Calculated properties

Calculations on Se substituting for O (Se_{O}) (site 2 of 2) in AuPO4 (No. 15) (dopant: Se, 12.5%) with DFT-PBEsol (remark: doubtful) yield a lattice constant c of 7.634 Å.
With DFT-r2SCAN, we obtain for the (110) surface of NbWMo3 (I4mm) (4.5 Å film) a surface formation energy of 3.0 J/m^2.
Calculations on O substituting for N (O_{N}) in Ca2RhPdN (No. 123) (1/6 substitution) with DFT-PBEsol yield a substitution energy of -2.3 eV.
Calculations on the (010) surface plane of Sr3In4Al2 (No. 12) (film thickness 7.3 Å) with HISS yield an electronic DOS in a window of about ±0.2 eV centered on the Fermi energy of 0.538 states/eV per atom.
With DFT-HSE06, we obtain for a neutral Pt vacancy in Nb6VPt (I4/mmm) (32-atom cell, from the pure elements) (remark: doubtful: it includes the strain energy of another functional's geometry) an E_form of 4.7 eV.
With MS-PBEl, we obtain for the (100) surface plane of HfZr2Ga2 (No. 127) (film thickness 10.8 Å) (remark: doubtful: it includes the strain energy of another functional's geometry) a surface formation energy of 2.1 J/m^2.
With DFT-HSE06, we obtain for ScHfPt4Si2 (No. 38) an electronic DOS in a window of about ±0.4 eV centered on the Fermi energy of 0.235 states/eV per atom.
Calculations on Ag substituting for Cu (Ag_{Cu}) in CuSn2S4 (No. 141) (1/4 substitution) with DFT-PBEsol yield a substitution energy of 0.4 eV.